DFT results

formula, symmetry, system, functional, result
Ba2SrInC, P4/mmm, -, DFT-r2SCAN, DOS near E_F (about ±0.2 eV) 1.582 states/eV per atom; direction-averaged Drude plasma frequency 3.879 eV; ab-plane unscreened plasma frequency 4.196 eV; Drude plasma frequency for light polarized along c 3.152 eV; mean ρ_0 × λ over crystal directions 12.38 10⁻¹⁶ Ω m²; product of resistivity and electron mean free path in the ab plane 12.44 10⁻¹⁶ Ω m²
HfCoNiSi2, No. 119, -, GAM, K_0 213 GPa
alpha-NaFeO2-type SrHfN2, -, -, CHGNet 0.3.0 (machine-learned potential), atomic volume 14 Å^3/atom
ZnBi2Te, R3m, on the lattice of ZnSb2Te, r2SCAN+D3(BJ), average nearest-neighbour interatomic distance 2.714 Å; average distance from the Bi site to its first coordination shell 2.931 Å